RPBE//rev-vdW-DF2 predicts that atomic N adlayer on Al-terminated Ni<sub>2</sub>Al<sub>3</sub>(10-11) (surface cell area 1.21 nm²) (remark: not checked against measurements; lies above a mixture of thinner and denser layers in rev-vdW-DF2) has a mean formation energy per adsorbate at 6.6 per nm², against N<sub>2</sub>(g) of -1.16 eV and a mean formation energy per adsorbate at 8.3 per nm², against N<sub>2</sub>(g) of -1.03 eV. optB88-vdW//rev-vdW-DF2 gives atomic O adlayer on Al-terminated NiAl(100) (surface cell area 1.0 nm²) (remark: not checked against measurements; the surface itself rearranges; may be far too high, as forms that rebuild the surface were set aside) a mean formation energy per adsorbate at 8.0 per nm², against O<sub>2</sub>(g) of -4.80 eV. optB88-vdW//rev-vdW-DF2 gives an adlayer of CH3O on Ir(100) (1.19 nm² cell) an E<sub>f</sub>/adsorbate (mean) at 8.4 per nm², gas references CH<sub>4</sub>, H<sub>2</sub>O and H<sub>2</sub> of 0.83 eV and an E<sub>f</sub>/adsorbate (mean) at 10.1 per nm², gas references CH<sub>4</sub>, H<sub>2</sub>O and H<sub>2</sub> of 1.07 eV. rev-vdW-DF2 predicts that an adlayer of atomic N on Al/Ru-terminated RuAl(110) (1.01 nm² cell) (remark: not checked against measurements; the surface itself rearranges; at best metastable in rev-vdW-DF2; may be far too high, as forms that rebuild the surface were set aside) has a mean formation energy per adsorbate at 13.8 per nm², against N<sub>2</sub>(g) of -0.14 eV. rev-vdW-DF2 predicts that CHC/θ-CuAl<sub>2</sub>(101) (Al/Cu-terminated) (surface cell area 1.41 nm²) (remark: not checked against measurements; the surface itself rearranges) has an E<sub>f</sub> per adsorbate at 5.7 nm⁻² (average, referenced to CH<sub>4</sub>(g) and H<sub>2</sub>(g)) of 3.28 eV, an E<sub>f</sub> per adsorbate at 8.5 nm⁻² (average, referenced to CH<sub>4</sub>(g) and H<sub>2</sub>(g)) of 3.55 eV and an E<sub>f</sub> per adsorbate at 12.8 nm⁻² (average, referenced to CH<sub>4</sub>(g) and H<sub>2</sub>(g)) of 3.83 eV.